{"compound": "ordered Ga₀.₄Al₀.₆N", "space_group": "C2/m", "method": "DFT-PBEsol", "Debye temperature Θ_D from the average sound velocity [K]": 936.4}
{"compound": "FeCoNi₃Pt₃", "space_group": "C2/m", "method": "EAM (force field)", "Debye temperature Θ_D from the average sound velocity [K]": 281.2}
{"compound": "GdNiPd₃In", "space_group": "R3m", "method": "SevenNet-0 (machine-learned potential)", "Debye temperature Θ_D from the average sound velocity [K]": 218.7}
{"compound": "FrRb₂Br₃", "space_group": "P3̄m1", "method": "DFT-PBEsol", "Debye temperature Θ_D from the average sound velocity [K]": 117.7}
{"compound": "ordered Mg₀.₅Cd₀.₅Te₀.₂₅S₀.₇₅", "space_group": "Cm", "method": "DFT-r2SCAN", "Debye temperature Θ_D from the average sound velocity [K]": 236.9}
{"compound": "Cs₂CaZn₂Se₂S₂", "space_group": "C2/m", "method": "DFT-r2SCAN", "Debye temperature Θ_D from the average sound velocity [K]": 222.5}
{"compound": "ordered Ba₀.₅Sr₀.₅Al₂O₄", "space_group": "P1", "method": "DFT-PBEsol", "Debye temperature Θ_D from the average sound velocity [K]": 450.6}
{"compound": "FePtCo2Mn8", "space_group": "Pm", "method": "DFT-r2SCAN", "remark": "doubtful", "Debye temperature Θ_D from the average sound velocity [K]": 290.8}
{"compound": "TaVFe", "space_group": "Imma", "method": "DFT-r2SCAN", "Debye temperature Θ_D from the average sound velocity [K]": 383.1}
{"compound": "Na₂MgZrSe₄", "space_group": "P2/m", "method": "DFT-PBEsol", "Debye temperature Θ_D from the average sound velocity [K]": 286.8}
{"compound": "ordered Ga₀.₂₅Al₀.₇₅As₀.₅P₀.₅", "space_group": "Pm", "method": "PET-OMAD-S+D3(BJ) (machine-learned potential)", "Debye temperature Θ_D from the average sound velocity [K]": 397.6}
{"compound": "MgBeSnPbP₄", "space_group": "I4̄", "method": "DFT-r2SCAN", "Debye temperature Θ_D from the average sound velocity [K]": 335.5}
{"compound": "Li2SnS3", "space_group": "Cmc21", "method": "MACE-MPA-0+D3(BJ) (machine-learned potential)", "Debye temperature Θ_D from the average sound velocity [K]": 274.1}
{"compound": "Zr₃GaC", "space_group": "Cmcm", "method": "SevenNet-l3i5 (machine-learned potential)", "Debye temperature Θ_D from the average sound velocity [K]": 337.5}
{"compound": "CuIn₂Se₃Cl", "space_group": "Cm", "method": "DFT-PBEsol", "Debye temperature Θ_D from the average sound velocity [K]": 176.4}
{"compound": "ordered HgS₀.₇₅Te₀.₂₅", "space_group": "Pmn2₁", "method": "PET-OMat-S (machine-learned potential)", "Debye temperature Θ_D from the average sound velocity [K]": 148.9}